Computed values

Task: estimate the HSE06@PBE result for KYF4 (space group R-3m).
Answer: calculated smallest direct gap 9.252 eV

Task: estimate the PBE result for an atomically thin sheet of GeI₂ (remark: without LO-TO splitting).
Answer: highest zone-center phonon 173 cm-1

Q: What does PBE give for Cd₃HgTe₄ (space group Pm, No. 6) (under uniaxial strain of -3% in the [010] direction)?
A: The volume is 36 Å³/atom.

Q: What does HSE06 give for an atomically thin sheet of ZrTe₂I₂ (keeping the ThTe₂I₂ lattice)?
A: The calculated band gap is 1.6 eV.

Task: estimate the PBEsol result for HfTiV₂N₄ (space group P2/m, No. 10) (ε_biax = +1% in the (001) plane).
Answer: longest distance from V to its first shell of neighbours 2.115 Å and strain normal to the (001) plane -0.826 %

Task: estimate the PBE+D3 result for Cd₂HgZnS₄ (space group P3m1, No. 156) (P3m1 chemical order, 30% hetero-pairs) (remark: doubtful: it includes the strain energy of another functional's geometry).
Answer: energy relative to the P3m1 order with 40% unlike pairs -1.028 meV/atom

Q: What does PBEsol give for Y2ScInN4 (space group R3m) (+2.4% biaxial strain in the (11-20) plane, other dimensions held)?
A: The hole mass (harmonic mean over directions) is 0.437 m_e, the energy relative to the unstrained cell is 18.82 meV/atom and the mean in-plane stress, positive in tension is 9.304 GPa.

Task: estimate the PBEsol0 result for tetragonal SiS₂ (space group I4̄2d, No. 122) (+1.5% biaxial strain in (001), no Poisson relaxation).
Answer: calculated smallest direct gap 4.664 eV